1. low-density non-crystalline InGaZnO4 (mass density 4.75 g/cm³), O atom (bonded to 1 Ga and 2 Zn; 3.37 Å from the defect) at an O vacancy (charge 0; the missing O was bonded to 1 In and 3 Zn; nearest metals Zn at 1.6 Å, In at 1.6 Å, Zn at 2.3 Å, Zn at 3.0 Å and Zn at 3.1 Å): HSE06 on r2SCAN geometries (remark: such values missed their lab check; a learned potential made the glass; includes a lasting rearrangement of the glass) ¹⁷O quadrupolar coupling constant C_Q 5.08 MHz